{"formula": "Mg2YAg", "sg": "F-43m", "case": "(110) surface, 9.9 Å film", "xc": "HSEsol+SOC", "calculated bandgap energy [eV]": 0.00}
{"formula": "CaIrNiP2", "sg": "I-4m2, tetragonal", "case": "As-on-P substitution, 1 out of 10", "xc": "DFT (LDA)", "DOS within ~0.4 eV of EF [states/eV per atom]": 0.546}
{"formula": "Y6NiI10", "sg": "P-1", "case": "Te substituting for I (site 2 of 5), 10% Te", "xc": "N12", "total magnetization of the cell [μ_B]": 1, "maximum site-projected spin moment [μ_B]": 0.126}
{"formula": "ZnAl(110) slab", "sg": "P4/mmm, tetragonal", "case": "t_film = 9.9 Å", "xc": "hybrid DFT (HSE06)", "DOS within ~0.2 eV of EF [states/eV per atom]": 0.325}
{"formula": "V4C3", "sg": "Cmmm", "case": "neutral V vacancy (4-fold site), 28-atom cell, C-rich", "xc": "DFT (PBEsol)", "ΔEf [eV]": 3.10}
{"formula": "SrUO4", "sg": "R-3m, rhombohedral", "xc": "DFT (PBEsol)", "average high-frequency dielectric constant": 6.200, "static refractive index n(0) averaged over directions": 2.490, "signed birefringence (nε − nω)": -0.392}
{"formula": "beta1-Cu3Al", "case": "Au-on-Al substitution, 1 out of 8", "xc": "DFT (r2SCAN)", "DOS within ~0.4 eV of EF [states/eV per atom]": 0.259}
{"formula": "SrPdMnGe2", "sg": "I-4m2, tetragonal", "case": "neutral Mn antisite on the Pd site, 25 atoms per supercell, pure elements as reference", "xc": "vdW-DF-C09", "remark": "doubtful: it includes the strain energy of another functional's geometry", "ΔEf [eV]": 1.62}
{"formula": "HfTa2VC3", "sg": "R3m", "xc": "r2SCAN+SOC", "DOS within ~0.4 eV of EF [states/eV per atom]": 0.543}
{"formula": "RhPt(110) slab", "sg": "I4_1/amd, tetragonal", "case": "t_film = 8.2 Å", "xc": "r2SCAN+SOC", "DOS within ~0.2 eV of EF [states/eV per atom]": 1.767}
{"formula": "V3Ru", "sg": "Fm-3m, cubic", "case": "neutral vacant vanadium site (next to 8 V), 32 atoms per supercell", "xc": "MS0", "DOS within ~0.4 eV of EF [states/eV per atom]": 0.719}
{"formula": "GaSF", "sg": "P3m1, trigonal", "case": "atomically thin sheet, 1 ML", "xc": "HISS", "remark": "doubtful", "ionization energy [eV]": 8.20}
{"formula": "ScAuIn", "case": "(11-20)-oriented film, around 9 angstroms thick, outermost indium swapped out for gallium", "xc": "DFT (PBEsol)", "average nearest-neighbor distance [Å]": 2.702, "thickness between the outermost atoms [Å]": 7.242, "minimum distance d_min from a substitution site to any atom in the rest of the slab [Å]": 2.582}
{"formula": "Mo4S2Te5Se", "sg": "Pm, monoclinic", "xc": "r2SCAN+rVV10+SOC", "E_form [eV per atom]": -0.52}
{"formula": "FeNi4", "sg": "I4/m, tetragonal", "xc": "EAM (force field)", "incompressibility [GPa]": 164}
{"formula": "PtBiSe", "sg": "P2_13, cubic", "xc": "PET-MAD-S 1.6 (machine-learned potential)", "E_form [eV per atom]": -0.39}